Relaxed structures from a DFT study of the aqueous cleavage of the Zr-O bond of ZrF3-OSi(OH)3 (a cluster model of a silicate of Zr) by H3PO4; 3 further explicit waters

They can include metastable forms and fragments. Learned potentials proposed many of the starting structures.

The reactants' complex (3 F, 12 H, 11 O, 1 P, 1 Si and 1 Zr atoms, singlet), relaxed in B3LYP-D4 in a continuum of water:
29
pbc="F F F"
O 0.601 -3.043 0.25
Si -0.99 -2.691 0.26
O -1.397 -2.524 -1.348
O -1.818 -3.913 0.958
O -1.348 -1.337 1.054
Zr -1.348 0.59 1.537
F -1.344 1.258 -0.406
F -1.079 0.406 3.496
F -3.284 0.949 1.688
O 0.501 1.032 -2.149
P 1.254 -0.341 -2.189
O 2.476 -0.096 -3.146
O 0.36 -1.391 -2.933
O 1.724 -0.802 -0.853
O -0.974 2.826 1.909
O 0.895 0.596 1.29
O 1.598 3.227 1.196
H 1.174 -2.336 -0.13
H -2.299 -2.24 -1.568
H -1.733 -4.807 0.596
H -0.236 1.119 -1.468
H 2.273 0.215 -4.047
H -0.349 -1.837 -2.369
H -0.066 3.154 1.682
H -1.188 3.182 2.787
H 1.252 0.076 0.521
H 1.316 1.489 1.247
H 2.236 3.628 1.808
H 1.792 3.611 0.326

The products' complex (3 F, 12 H, 11 O, 1 P, 1 Si and 1 Zr atoms, singlet), relaxed in B3LYP-D4 in a continuum of water:
29
pbc="F F F"
O 0.768 0.346 -2.951
Si -0.27 -0.89 -2.916
O -1.687 -0.325 -2.294
O -0.367 -1.405 -4.457
O 0.149 -2.12 -1.9
Zr 0.249 -0.901 2.242
F 1.569 -2.267 2.788
F 0.889 0.41 3.604
F -1.304 -1.544 3.254
O 0.794 1.574 -0.596
P -0.477 1.791 0.189
O -0.542 3.177 0.908
O -1.736 1.865 -0.755
O -0.677 0.679 1.232
O -0.534 -2.288 0.668
O 1.819 -0.471 0.702
O 0.5 3.114 3.267
H 0.843 0.876 -2.112
H -2.38 -0.945 -2.015
H -0.839 -2.226 -4.664
H 0.687 2.166 3.443
H -0.112 3.191 1.838
H -1.798 1.089 -1.379
H -0.272 -2.23 -0.291
H -1.432 -2.652 0.706
H 1.588 0.273 0.073
H 2.302 -1.157 0.214
H 1.362 3.557 3.312
H 0.907 -2.688 -2.114

An intermediate (3 F, 12 H, 11 O, 1 P, 1 Si and 1 Zr atoms, singlet), relaxed in B3LYP-D4 in a continuum of water:
29
pbc="F F F"
O 0.315 2.778 -0.701
Si -0.38 1.853 -1.878
O -0.951 2.761 -3.114
O 0.881 0.996 -2.536
O -1.493 0.942 -1.184
Zr -1.902 -0.775 -0.143
F -2.192 -1.864 -1.768
F -1.869 -2.467 1.003
F -3.813 -0.409 0.221
O 2.18 -2.549 0.315
P 1.694 -1.089 0.156
O 2.474 -0.513 -1.069
O 2.133 -0.332 1.448
O 0.212 -0.982 -0.063
O -1.59 0.349 1.813
O 0.668 1.775 1.784
O 0.351 -3.976 1.335
H 0.978 3.437 -0.959
H -1.808 3.203 -3.013
H 0.735 0.54 -3.381
H 1.475 -3.17 0.769
H 1.917 0.082 -1.665
H 1.628 0.535 1.622
H 0.59 2.246 0.915
H -2.33 0.836 2.208
H 0.889 2.441 2.454
H -0.781 0.926 1.893
H -0.477 -3.444 1.253
H 0.467 -4.13 2.286

An intermediate (3 F, 12 H, 11 O, 1 P, 1 Si and 1 Zr atoms, singlet), relaxed in B3LYP-D4 in a continuum of water:
29
pbc="F F F"
O -0.068 -2.509 1.606
Si -0.763 -1.048 1.596
O -1.314 -0.705 3.091
O -2.034 -0.908 0.598
O 0.394 0.088 1.158
Zr 1.992 0.298 -0.505
F 2.764 -1.356 0.237
F 2.845 1.578 0.718
F 3.256 0.494 -1.993
O -1.1 2.494 -3.024
P -0.9 1.763 -1.633
O -1.589 0.436 -1.718
O -1.542 2.749 -0.587
O 0.598 1.646 -1.317
O 0.526 -3.677 -0.792
O -0.4 2.534 1.801
O 0.664 -1.131 -1.599
H 0.15 -2.976 0.763
H -0.761 -0.905 3.862
H -1.928 -0.415 -0.256
H -0.706 3.382 -3.089
H 0.152 1.013 1.465
H -1.148 2.706 0.334
H -0.15 -4.26 -1.174
H 1.357 -4.177 -0.834
H 0.316 3.177 1.941
H -0.98 2.611 2.577
H -0.236 -0.797 -1.829
H 0.607 -2.103 -1.397

An intermediate (3 F, 12 H, 11 O, 1 P, 1 Si and 1 Zr atoms, singlet), relaxed in B3LYP-D4 in a continuum of water:
29
pbc="F F F"
O -3.374 -0.135 -2.623
Si -1.869 -0.321 -2.006
O -1.519 -1.94 -1.832
O -0.915 0.393 -3.114
O -1.676 0.251 -0.519
Zr -1.226 1.068 1.252
F -2.097 -0.247 2.436
F -2.642 2.425 1.274
F -0.203 1.959 2.761
O -0.223 -2.515 0.321
P 1.072 -1.676 0.525
O 1.978 -2.509 1.512
O 0.623 -0.39 1.341
O 1.833 -1.356 -0.703
O 0.218 2.316 0.055
O 2.261 0.898 2.653
O 1.422 1.015 -1.895
H -4.114 -0.585 -2.189
H -1.449 -2.515 -2.609
H -0.014 0.656 -2.801
H -0.734 -2.352 -0.543
H 1.569 -2.772 2.356
H 1.408 0.103 1.901
H 0.852 2.878 0.529
H 0.718 1.882 -0.701
H 1.591 1.52 3.007
H 2.613 0.417 3.42
H 2.211 1.382 -2.322
H 1.688 0.15 -1.486
